{"formula": "TiO₂ in its rutile form", "case": "(001) film clamped to the lattice of MoO2, space group I-4", "xc": "GGA-PBEsol", "remark": "not checked against measurements", "minimum Γ-point optical phonon wavenumber (24-atom cell, without LO/TO splitting) [cm-1]": 96, "Gamma-point frequency of the top optical branch (24-atom cell, nonanalytic term omitted) [cm-1]": 765}
{"formula": "intermetallic Al₅Mo", "sg": "#167", "xc": "RPBE", "remark": "not checked against measurements", "S_F, summed over both spins [Å⁻²]": 13.9, "average carrier speed at the Fermi level [×10⁵ m/s]": 6.48, "density of states at the Fermi level [states/(eV atom)]": 0.254}
{"formula": "bare Co(0001) slab", "case": "reaction HfCl4 → HfCl3* + Cl* at a full inhibitor layer of aniline (bound by aniline → C6H6N* + ½ H2; 2.0 per nm²), less one molecule per cell,, 1.47 nm² cell, gas at 10 Pa", "xc": "transition-state theory on optB88-vdW//r2SCAN+rVV10", "remark": "not checked against measurements; an unconfirmed saddle; with estimated vibrations", "Arrhenius activation energy E_a with the adsorbed state as initial state, T = 250 °C [eV]": 0.16, "log10 of the surface reaction rate constant relative to the adsorbed state, k in s⁻¹, T = 250 °C": 11.6, "log10(k_rev/s⁻¹) at 250 °C": 11.9, "log10 of the site-normalised forward rate (s⁻¹) at 250 °C, reverse step neglected": 4.1}
{"formula": "the gas-phase ion-pair formation e⁻ + FeCl2(CO)3 → FeCl2(CO)2⁻ + CO⁺ + e⁻", "xc": "r2SCAN-D4//ωB97X-D3(BJ)", "remark": "not checked against measurements; a ground state's spin is unsure", "thermochemical onset at 0 K [eV]": 10.95}
{"formula": "Cr–Au pair (neutral atoms, isolated)", "case": "lowest electronic state found, the interaction energy over the bare nuclei's repulsion", "xc": "scalar-relativistic r2SCAN", "remark": "not checked against measurements", "screening function of the repulsive pair potential at 0.3 Å": 0.115, "screening function of the repulsive pair potential at 0.35 Å": 0.0893, "screening function of the repulsive pair potential at 0.4 Å": 0.0695, "screening function of the repulsive pair potential at 0.45 Å": 0.0549, "screening function of the repulsive pair potential at 0.5 Å": 0.0441, "screening function of the repulsive pair potential at 0.6 Å": 0.0290}
{"formula": "(0001) surface of β-Si₃N₄ with 6.0 OH and 6.0 NH groups per square nanometre", "case": "pyridine adsorbed, 1.50 nm² cell", "xc": "rev-vdW-DF2//r2SCAN+rVV10", "remark": "not checked against measurements; the slab has a lower form", "molecular ΔE_ads (negative for binding) [eV]": -0.77}
{"formula": "zinc-blende GeSi", "sg": "F-43m", "case": "In on Ge's site, with the pure elements as reservoirs", "xc": "HSE06 hybrid DFT", "remark": "not checked against measurements", "energy of defect formation with the Fermi level at the gap centre [eV]": 1.16, "thermodynamically stable charge state at E_F = E_VBM + E_g/2 [e]": -1, "charge-state 0 formation energy (E_F at the VB maximum) [eV]": 1.52, "charge-state -1 formation energy (E_F at the VB maximum) [eV]": 1.71}
{"formula": "gallium nitride GaN", "case": "Ni incorporated on the Ga sublattice, charge -1, spin 1, about C1 symmetry, nucleus: Ga with 4 N at 1.91 to 1.96 Å, 3.13 Å from the atom with the most spin", "xc": "PBEsol on HSE06 geometries", "remark": "the isotropic part lacks core polarization", "isotropic hf interaction constant a of ⁶⁹Ga [MHz]": 11.9, "anisotropic part (A∥ − a_iso)/2 of the ⁶⁹Ga hyperfine interaction [MHz]": 1.26}
{"formula": "reaction SiH2Cl2* → SiH2Cl* + Cl* on Si-terminated C54-TiSi2(111) precovered with 10.3 Cl per nm²", "case": "1.36 nm² cell", "xc": "harmonic transition-state theory on optB88-vdW//rev-vdW-DF2", "remark": "the same calculation in rev-vdW-DF2 missed its lab check on clean surfaces' barriers; the surface itself rearranges; the layer rearranges into a lower form than its reference; an adsorbed state may be short-lived; the layer has a lower arrangement that the search missed; counts from the reactant's rearranged layer; may include a further rebuilding of the surface; only an estimate, as no saddle converged", "200 °C forward rate constant, log10(k/s⁻¹)": -25.0, "300 °C forward rate constant, log10(k/s⁻¹)": -18.8, "400 °C forward rate constant, log10(k/s⁻¹)": -14.5, "log10 of the reverse rate coefficient in s⁻¹ per surface site at 300 °C, for unit coverages of the reacting species": -15.2}
{"formula": "step Al(C₂H₅)(ad) + H(ad) → Al(ad) + C₂H₆(ad) on the Al termination of Al₃Ta(110)", "xc": "optB88-vdW//rev-vdW-DF2", "remark": "this method puts whole depositions too far uphill", "energy change of the surface reaction, each species adsorbed on its own [eV]": -0.64}
{"formula": "SiBr₄ on Si-terminated Mo₃Si(110)", "xc": "detailed balance with unit sticking on optB88-vdW//rev-vdW-DF2", "remark": "the same calculation in rev-vdW-DF2 missed its lab check on binding energies", "lg(k_des/s⁻¹) at T = 200 °C": 9.4, "lg(k_des/s⁻¹) at T = 300 °C": 10.5, "lg(k_des/s⁻¹) at T = 400 °C": 11.3}
{"formula": "extra Al atom in amorphous SiO₂ with one OH group per six Si", "case": "Fermi level at mid-gap", "xc": "PBEsol on r2SCAN geometries", "remark": "not checked against measurements; the glass is a bond-switching model", "preferred charge state [e]": 1}